Q: What does optB88-vdW//rev-vdW-DF2 give for the reaction Ru(tmm)(CO)3* → Ru(CH2C(CH)CH2)(CO)3* + H* on Ru(10-15) (tmm: trimethylenemethane) (remark: this method puts whole depositions too far uphill)?
A: The reaction energy (each species adsorbed separately) is -0.62 eV.